{"formula": "SnPtTa4S12", "sg": "P-1", "xc": "rev-vdW-DF2", "volume [Å³/atom]": 20}
{"formula": "HfZr2MoC4", "sg": "C2/m", "xc": "DFT-PBEsol", "volume [Å³/atom]": 12}
{"formula": "Al5NAs4", "sg": "Cm", "xc": "PET-MAD-S 1.6 (machine-learned potential)", "volume [Å³/atom]": 20}
{"formula": "Cd2HgSSe2", "sg": "I-4m2", "xc": "hybrid DFT (HSE06)", "volume [Å³/atom]": 28}
{"formula": "Fe4Co3Mn", "sg": "Pmmm", "xc": "DFT (r2SCAN)", "volume [Å³/atom]": 12}
{"formula": "Y2MnGa3", "sg": "P63/mmc", "xc": "MACE-MPA-0 (machine-learned potential)", "volume [Å³/atom]": 19}
{"formula": "BaSrSbCl", "sg": "R3m", "xc": "DFT-PBEsol", "volume [Å³/atom]": 36}
{"formula": "Ni6ZnCdO14", "sg": "R3", "xc": "GAM", "volume [Å³/atom]": 12}
{"formula": "ordered Mg0.5Zn0.5Se", "sg": "Pmn21", "xc": "DFT (r2SCAN)", "volume [Å³/atom]": 24}
{"formula": "ordered TiIn0.5Al0.5", "sg": "P4/mmm", "xc": "vdW-DF2", "volume [Å³/atom]": 19}
{"formula": "YInSe3", "sg": "P21/m", "xc": "DFT (r2SCAN)", "volume [Å³/atom]": 31}
{"formula": "LaRhP", "sg": "P63/mmc", "xc": "DFT (r2SCAN)", "volume [Å³/atom]": 21}
{"formula": "Mn2Pt6Ni", "sg": "Fmmm", "xc": "DFT (r2SCAN)", "remark": "not the ground state", "volume [Å³/atom]": 15}
{"formula": "Ti5Ga", "sg": "P2/m", "xc": "PET-OMat-S (machine-learned potential)", "volume [Å³/atom]": 17}
{"formula": "TeSe2", "sg": "R-3m", "xc": "PET-OMat-S+D3(BJ) (machine-learned potential)", "volume [Å³/atom]": 27}
{"formula": "ZrV2N4", "sg": "Cmcm", "xc": "hybrid DFT (HSE06)", "volume [Å³/atom]": 9}
{"formula": "Cs2InBr5", "sg": "I4mm", "xc": "DFT-PBEsol", "volume [Å³/atom]": 40}
{"formula": "SnSc2Te4", "sg": "F222", "xc": "optB88-vdW", "volume [Å³/atom]": 32}
{"formula": "CaYAl2Si2", "sg": "C2/m", "xc": "r²SCAN+SOC", "volume [Å³/atom]": 21}
{"formula": "TaNb2B4", "sg": "Immm", "xc": "PET-OMat-S (machine-learned potential)", "volume [Å³/atom]": 11}
{"formula": "Sc2HfP2", "sg": "P4/mbm", "xc": "DFT-PBEsol", "volume [Å³/atom]": 17}
{"formula": "AgCu2AsSe4", "sg": "Fmm2", "xc": "r²SCAN+D3(BJ)-ATM", "volume [Å³/atom]": 22}
{"formula": "Pb3Sn2SSe4", "sg": "I4/mmm", "xc": "DFT-PBEsol", "volume [Å³/atom]": 27}
{"formula": "TiFe3Al2", "sg": "P4/mmm", "xc": "DFT-PBEsol", "volume [Å³/atom]": 12}